DFT results

1. α-cristobalite SiO2(101) with 4.9 single silanols per nm², etch step (*O)3Si(CH3) + H2O(g) → (*O)2Si(CH3)(OH) + *OH (H2O breaking the Si-O back bond), 1.63 nm² cell: r2SCAN+rVV10 Si-O distance at the transition state (a bond that the reaction forms) 1.90 Å, O-H distance at the transition state (a bond that the reaction forms) 1.21 Å, oxygen–hydrogen separation in the transition state for the bond that breaks 1.20 angstrom, silicon–oxygen separation in the transition state for the bond that breaks 2.00 angstrom, TS imaginary frequency (lower bound) 748 1/cm
2. H-covered Ge(111) with one adatom bound to each topmost Ge, etch step (*Ge)SiH2F + H2O(g) → *GeH + SiH2F(OH)(g) (H2O breaking the last Si-Ge back bond), in-plane cell area of 1.25 nm²: r2SCAN+rVV10 Si-O distance at the transition state (a bond that the reaction forms) 1.79 Å, Ge-H distance at the transition state (a bond that the reaction forms) 2.21 Å, oxygen–hydrogen separation in the transition state for the bond that breaks 1.02 angstrom, silicon–germanium separation in the transition state for the bond that breaks 3.07 angstrom
3. a-HfO$_{2}$ (6.7 OH/nm²), reaction SiMe3(OMe) → SiMe3* + OMe* (with further changes of bonds; SiMe3(OMe) = methoxytrimethylsilane), supercell area of 1.19 nm²: r2SCAN+rVV10 (remark: one patch of a glass that a learned potential made) d$_{TS}$(Si–O) of the bond formed in the reaction 2.00 angstrom, d$_{TS}$(O–Hf) of the bond formed in the reaction 2.10 angstrom, Si–O separation at the saddle point for the bond that breaks 2.41 angstrom, lower bound on the imaginary frequency of the transition state 62 1/cm
4. H-covered Si(110) with one adatom bound to each topmost Si, etch step (*Si)(*SiH)2SiH + MeOH(g) → (*Si)(*SiH)2Si(OCH3) + H2(g) (MeOH replacing H), in-plane cell area of 1.25 nm²: r2SCAN+rVV10 Si-O distance at the transition state (a bond that the reaction forms) 1.88 Å, H-H distance at the transition state (a bond that the reaction forms) 1.11 Å, oxygen–hydrogen separation in the transition state for the bond that breaks 1.14 angstrom, silicon–hydrogen separation in the transition state for the bond that breaks 1.76 angstrom, TS imaginary frequency (lower bound) 1155 1/cm
5. clean (111) facet of Cu, reaction Si(nPr)(OMe)3 → Si(nPr)(OMe)2* + OMe* (Si(nPr)(OMe)3 = trimethoxy(propyl)silane), supercell area of 1.48 nm²: r2SCAN+rVV10 Si–O separation at the saddle point for the bond that breaks 2.25 angstrom, lower bound on the imaginary frequency of the transition state 91 1/cm
6. amorphous Si$_{3}$N$_{4}$ surface terminated with 4.3 NH$_{2}$ and 4.3 NH per nm², etch step (*N)3SiF + H2O(g) → (*N)2SiF(OH) + *NH (H2O breaking the Si-N back bond), at the Si atom initially bonded to one F (1.61 Å) and three N (1.74, 1.74, 1.75 Å), 1.74 Å bond cleaved, 1.16 nm² surface cell: r2SCAN+rVV10 (remark: one patch of a glass that a learned potential made; one site of one small amorphous model; the surface is metastable, as it has a lower form) Si-O distance at the transition state (a bond that the reaction forms) 1.83 Å, N-H distance at the transition state (a bond that the reaction forms) 1.50 Å, oxygen–hydrogen separation in the transition state for the bond that breaks 1.09 angstrom, silicon–nitrogen separation in the transition state for the bond that breaks 2.10 angstrom, TS imaginary frequency (lower bound) 661 1/cm
7. clean (0001) facet of Ru, reaction Si(OH)(OtBu)3 → Si(OtBu)3* + OH* (Si(OH)(OtBu)3 = tris(tert-butoxy)(hydroxy)silane), supercell area of 1.01 nm²: r2SCAN+rVV10 (remark: crowded by its periodic images) Si–O separation at the saddle point for the bond that breaks 1.75 angstrom, lower bound on the imaginary frequency of the transition state 92 1/cm
8. (OH + H)/Si$_{0.5}$Ge$_{0.5}$(100) (one Si–OH and one Ge–H per dimer, alternate sides of the row), etch step (*Ge)(*GeH)(*Si)Si(OH) + H2O(g) → (*Ge)(*GeH)Si(OH)2 + *SiH (H2O breaking the Si-Si back bond), Si site with initial bond lengths Si–O 1.66 Å, Si–Si 2.36 Å, Si–Ge 2.40 and 2.47 Å, cleavage of the 2.36 Å bond, 1.22 nm² surface cell: r2SCAN+rVV10 (remark: one random arrangement of the alloy) Si-O distance at the transition state (a bond that the reaction forms) 1.84 Å, Si-H distance at the transition state (a bond that the reaction forms) 2.13 Å, oxygen–hydrogen separation in the transition state for the bond that breaks 1.03 angstrom, scissile Si–Si bond length in the transition-state geometry 3.11 angstrom
9. a-TiO$_{2}$ (4.1 OH/nm²), reaction Si(nPr)(OMe)3 → Si(nPr)(OMe)2* + OMe* (Si(nPr)(OMe)3 = trimethoxy(propyl)silane), supercell area of 1.46 nm²: r2SCAN+rVV10 (remark: one patch of a glass that a learned potential made) d$_{TS}$(Si–O) of the bond formed in the reaction 1.70 angstrom, d$_{TS}$(O–Ti) of the bond formed in the reaction 1.93 angstrom, Si–O separation at the saddle point for the bond that breaks 2.18 angstrom, lower bound on the imaginary frequency of the transition state 98 1/cm
10. a-Al$_{2}$O$_{3}$ (7.2 OH/nm²), reaction SiMe3(NEt2) → SiMe3* + NEt2* (SiMe3(NEt2) = (diethylamino)trimethylsilane), supercell area of 1.11 nm²: r2SCAN+rVV10 (remark: one patch of a glass that a learned potential made; the slab has a lower form) d$_{TS}$(Si–O) of the bond formed in the reaction 1.83 angstrom, d$_{TS}$(N–Al) of the bond formed in the reaction 1.99 angstrom, Si–N separation at the saddle point for the bond that breaks 2.36 angstrom, lower bound on the imaginary frequency of the transition state 97 1/cm
11. amorphous WO3 with 4.1 OH per nm² (a model of tungsten's native oxide), reaction SiMe2(NMe2)2 → SiMe2(NMe2)* + NMe2* (SiMe2(NMe2)2 = bis(dimethylamino)dimethylsilane), 1.46 nm² cell: r2SCAN+rVV10 (remark: one patch of a glass that a learned potential made) d$_{TS}$(Si–O) of the bond formed in the reaction 1.80 angstrom, d$_{TS}$(N–W) of the bond formed in the reaction 2.15 angstrom, Si–N separation at the saddle point for the bond that breaks 2.13 angstrom, lower bound on the imaginary frequency of the transition state 117 1/cm
12. clean (110) facet of Mo, reaction SiMe3(OMe) → SiMe3* + OMe* (SiMe3(OMe) = methoxytrimethylsilane), supercell area of 1.12 nm²: r2SCAN+rVV10 Si–O separation at the saddle point for the bond that breaks 1.78 angstrom, lower bound on the imaginary frequency of the transition state 109 1/cm